DFT results

crystal	space group	system	theory	remark	result
B2 ScPt	Pm-3m	-	RPBE	-	single-crystal elastic constant C11 183.6 GPa
Cu2ZnSiO4	No. 164	-	SevenNet-0 (machine-learned potential)	-	single-crystal elastic constant C11 184.2 GPa; single-crystal elastic constant C12 78.40 GPa; single-crystal elastic constant C13 114.3 GPa; single-crystal elastic constant C33 426.1 GPa; single-crystal elastic constant C44 -3.23 GPa
Ru	Im-3m	-	DFT-PBE	doubtful: the cell is unstable against strain in DFT	single-crystal elastic constant C11 49.14 GPa; single-crystal elastic constant C12 399.6 GPa; single-crystal elastic constant C44 172.8 GPa
ReAl	No. 123	cell parameters taken from MnAl	PET-OMat-S (machine-learned potential)	-	single-crystal elastic constant C11 325.2 GPa; single-crystal elastic constant C12 327.9 GPa; single-crystal elastic constant C13 323.2 GPa; single-crystal elastic constant C33 142.6 GPa; single-crystal elastic constant C44 141.0 GPa
CuAl	Pm-3m	-	DFT (LDA)	doubtful: the cell is unstable against strain in DFT	single-crystal elastic constant C11 117.5 GPa; single-crystal elastic constant C12 145.2 GPa; single-crystal elastic constant C44 59.00 GPa
rock-salt VH	Fm-3m	-	DFT-PBEsol	doubtful: the cell is unstable against strain in DFT	single-crystal elastic constant C11 200.8 GPa; single-crystal elastic constant C12 220.9 GPa; single-crystal elastic constant C44 -28.07 GPa
In2SbAlN4	No. 82	-	DFT-PBEsol	doubtful: the cell is unstable against strain in DFT	single-crystal elastic constant C11 175.3 GPa; single-crystal elastic constant C12 112.5 GPa; single-crystal elastic constant C13 114.4 GPa; single-crystal elastic constant C33 176.4 GPa; single-crystal elastic constant C44 -464.4 GPa
WMn3Zn4	P4/mmm	-	MACE-MPA-0 (machine-learned potential)	-	single-crystal elastic constant C11 106.2 GPa; single-crystal elastic constant C12 150.9 GPa; single-crystal elastic constant C13 111.7 GPa; single-crystal elastic constant C33 198.3 GPa; single-crystal elastic constant C44 93.82 GPa
Lu2InGaO6	No. 164	-	SevenNet-l3i5 (machine-learned potential)	-	single-crystal elastic constant C11 203.8 GPa; single-crystal elastic constant C12 205.1 GPa; single-crystal elastic constant C13 71.85 GPa; single-crystal elastic constant C33 219.9 GPa; single-crystal elastic constant C44 48.56 GPa
NaSn2	No. 139	-	DFT-PBEsol	doubtful: the cell is unstable against strain in DFT	single-crystal elastic constant C11 27.20 GPa; single-crystal elastic constant C12 53.55 GPa; single-crystal elastic constant C13 24.18 GPa; single-crystal elastic constant C33 32.99 GPa; single-crystal elastic constant C44 10.63 GPa
LaLuO3 (lanthanum lutetium oxide)	No. 156	-	MACE-MPA-0 (machine-learned potential)	-	single-crystal elastic constant C11 169.3 GPa; single-crystal elastic constant C12 150.2 GPa; single-crystal elastic constant C13 74.75 GPa; single-crystal elastic constant C33 147.1 GPa; single-crystal elastic constant C44 49.58 GPa
TaWAl	No. 187	-	EAM (force field)	doubtful: the cell is unstable against strain in DFT	single-crystal elastic constant C11 237.2 GPa; single-crystal elastic constant C12 128.4 GPa; single-crystal elastic constant C13 61.10 GPa; single-crystal elastic constant C33 337.1 GPa; single-crystal elastic constant C44 -14.71 GPa
Sr2CaMoO6	No. 225	cell parameters taken from Ba2CaMoO6	DFT (LDA)	-	single-crystal elastic constant C11 238.6 GPa; single-crystal elastic constant C12 45.09 GPa; single-crystal elastic constant C44 -3.00 GPa
Pb2SnTiO6	No. 99	-	MACE-MPA-0+D3(BJ) (machine-learned potential)	-	single-crystal elastic constant C11 245.4 GPa; single-crystal elastic constant C12 76.65 GPa; single-crystal elastic constant C13 79.66 GPa; single-crystal elastic constant C33 128.7 GPa; single-crystal elastic constant C44 -25.23 GPa
Mn3Co3Al2	No. 115	-	PET-OMat-S (machine-learned potential)	-	single-crystal elastic constant C11 89.92 GPa; single-crystal elastic constant C12 114.7 GPa; single-crystal elastic constant C13 96.86 GPa; single-crystal elastic constant C33 163.3 GPa; single-crystal elastic constant C44 96.20 GPa
Au3Bi2	No. 164	-	PET-OMAD-S (machine-learned potential)	doubtful: it relaxed to a cell whose proportions differ from the given one's by over 8%	single-crystal elastic constant C11 100.9 GPa; single-crystal elastic constant C12 94.70 GPa; single-crystal elastic constant C13 71.94 GPa; single-crystal elastic constant C33 92.65 GPa; single-crystal elastic constant C44 15.77 GPa
PtAgCuAl	No. 216	-	SevenNet-0 (machine-learned potential)	-	single-crystal elastic constant C11 145.8 GPa; single-crystal elastic constant C12 167.9 GPa; single-crystal elastic constant C44 15.31 GPa
HgTiNSb	No. 156	-	PET-MAD-S 1.6 (machine-learned potential)	doubtful: it relaxed to a cell whose proportions differ from the given one's by over 8%	single-crystal elastic constant C11 49.09 GPa; single-crystal elastic constant C12 27.30 GPa; single-crystal elastic constant C13 44.76 GPa; single-crystal elastic constant C33 78.89 GPa; single-crystal elastic constant C44 -5.77 GPa
Cu3Ag3Sn2	No. 160	-	MACE-MPA-0 (machine-learned potential)	-	single-crystal elastic constant C11 94.85 GPa; single-crystal elastic constant C12 102.3 GPa; single-crystal elastic constant C13 67.93 GPa; single-crystal elastic constant C33 123.1 GPa; single-crystal elastic constant C44 -43.66 GPa
Pt3Ge	No. 225	at 15 GPa	MACE-MPA-0 (machine-learned potential)	-	single-crystal elastic constant C11 236.3 GPa; single-crystal elastic constant C12 332.7 GPa; single-crystal elastic constant C44 -24.81 GPa
In2O3	P-3m1	-	PET-OMat-S+D3(BJ) (machine-learned potential)	-	single-crystal elastic constant C11 248.1 GPa; single-crystal elastic constant C12 154.6 GPa; single-crystal elastic constant C13 106.3 GPa; single-crystal elastic constant C33 109.8 GPa; single-crystal elastic constant C44 56.00 GPa
In6Se	No. 166	-	MACE-MPA-0 (machine-learned potential)	-	single-crystal elastic constant C11 9.59 GPa; single-crystal elastic constant C12 8.74 GPa; single-crystal elastic constant C13 9.77 GPa; single-crystal elastic constant C33 38.13 GPa; single-crystal elastic constant C44 3.92 GPa
Ba3Y2S6	No. 139	-	DFT-PBEsol	doubtful: the cell is unstable against strain in DFT	single-crystal elastic constant C11 80.25 GPa; single-crystal elastic constant C12 44.80 GPa; single-crystal elastic constant C13 28.48 GPa; single-crystal elastic constant C33 78.18 GPa; single-crystal elastic constant C44 -6.56 GPa
Mn2Ag4GaSi	R-3m	-	PET-OMat-S (machine-learned potential)	-	single-crystal elastic constant C11 138.6 GPa; single-crystal elastic constant C12 81.00 GPa; single-crystal elastic constant C13 61.11 GPa; single-crystal elastic constant C33 157.9 GPa; single-crystal elastic constant C44 8.43 GPa